Formula, Symmetry, Case, Functional, Result
InGaAl3Sb5(010) surface, #44, 8.8 Å thick film, r2SCAN, EA 3.98 eV
Hf4CoP, P4/mcc, "(101) surface, 8.1 Å film", SOGGA, work function Φ 3.64 eV